DFT results

At the r2SCAN meta-GGA level, Al-site Ni in PtPd2Al [Fmmm, #69] (site fraction 1/8) shows a substitution energy E_sub of 3.00 eV. According to HSE06 hybrid DFT, Al-site Bi in L21 NbRu2Al (site fraction 1/8) has a substitution energy E_sub of 4.57 eV. At the GAM level, Ga-site In in ScCu9Ga2 [R-3m, #166] (site fraction 1/8) (remark: doubtful: it includes the strain energy of another functional's geometry) shows a substitution energy E_sub of 0.16 eV. At the r2SCAN+SOC level, Pb substituting for Ta (site 2 of 3) in Ta3Nb3W2C4 [P3m1] (1 in 12) shows a substitution energy E_sub of 4.41 eV. At the HSE06 hybrid DFT level, Nb-site Cu in A15 triniobium aluminide (site fraction 1/24) (remark: doubtful: it includes the strain energy of another functional's geometry) shows a substitution energy E_sub of 0.08 eV. According to r2SCAN+D3(BJ)-ATM, S-site P (site 1 of 3) in a sheet of ordered ZrS1.5Se0.5 (site fraction 1/18) (remark: doubtful: it includes the strain energy of another functional's geometry) has a substitution energy E_sub of 2.96 eV. According to HSE06 hybrid DFT, Si substituting for P (site 2 of 2) in B2PSb [R3m] (1 in 18) (remark: doubtful: it includes the strain energy of another functional's geometry) has a substitution energy E_sub of 0.80 eV. At the DFT (PBEsol) level, Pd-site Pt (next to 8 Pd and 4 W) in WPd7 [I4/mmm, #139] (site fraction 1/28) (remark: doubtful: it relaxed to a cell whose proportions differ from the given one's by over 8%) shows a substitution energy E_sub of -0.26 eV. At the r2SCAN+D3(BJ) level, As substituting for P in InGaPSb [I212121] (1 in 8) shows a substitution energy E_sub of 0.02 eV. According to TM, Nb-site In in Nb3Te4 [P63/m, #176] (site fraction 1/18) (remark: doubtful: it includes the strain energy of another functional's geometry) has a substitution energy E_sub of 2.30 eV. According to r2SCAN meta-GGA, Ag-site Au (site 2 of 4) in Ag4HgGe2S7 [Cc, #9] (site fraction 1/8) has a substitution energy E_sub of 0.35 eV. According to DFT (PBEsol), Hf substituting for Ta in TaNbW6 [P4/mmm] (1 in 4) has a substitution energy E_sub of 0.42 eV. According to r2SCAN meta-GGA, O-site H (site 1 of 6) in TaNbO5 [C2, #5] (site fraction 1/20) has a substitution energy E_sub of 5.07 eV. At the mBEEF level, Pd-site Zn (4-fold site) in YPd3Al2 [P63/mmc, #194] (site fraction 1/24) (remark: doubtful: it includes the strain energy of another functional's geometry) shows a substitution energy E_sub of 1.60 eV. At the WC level, Pt-site Pd (4-fold site) in Sr2Pt3AgSn4 [P-4m2, #115] (site fraction 1/12) (remark: doubtful: it includes the strain energy of another functional's geometry) shows a substitution energy E_sub of 0.01 eV. According to DFT (PBEsol), O-site C (4-fold site) in BaNb4O6 [Cmmm, #65] (site fraction 1/18) has a substitution energy E_sub of 4.97 eV. At the optB88-vdW level, Ni substituting for Cu (site 1 of 2) in Cu3AsS4 [Pmn21] (1 in 12) (remark: doubtful: it includes the strain energy of another functional's geometry) shows a substitution energy E_sub of -0.07 eV. At the DFT (PBEsol) level, Ir-site Os in CaIrO4 [P21/c, #14] (site fraction 1/4) (remark: doubtful: two programs disagree under PBEsol) shows a substitution energy E_sub of -1.75 eV. At the HSE06 hybrid DFT level, Pt-site Au in Pt2Ag [I4/mmm, #139] (site fraction 1/18) shows a substitution energy E_sub of -0.12 eV. According to r2SCAN meta-GGA, B-site N in AlB2-type vanadium diboride (site fraction 1/16) has a substitution energy E_sub of 3.64 eV. According to r2SCAN meta-GGA, Zn-site Ca in zinc silicate phase II (site fraction 1/8) has a substitution energy E_sub of -3.17 eV. According to r2SCAN+rVV10, Al-site Ti (site 1 of 2) in InAl2As3 [Cc, #9] (site fraction 1/12) (remark: doubtful: it includes the strain energy of another functional's geometry) has a substitution energy E_sub of 0.68 eV. According to PET-OMat-S (machine-learned potential), Co-site Fe (site 1 of 4) in Co4Si5 [P21/m, #11] (site fraction 1/16) (remark: doubtful: it relaxed to a cell whose proportions differ from the given one's by over 8%) has a substitution energy E_sub of 0.45 eV. At the HSE06 hybrid DFT level, Sn-site Pb (site 7 of 8) in ordered Sn0.5Ge0.1875Si0.3125 [Pm, #6] (site fraction 1/16) (remark: doubtful: it includes the strain energy of another functional's geometry) shows a substitution energy E_sub of 0.52 eV.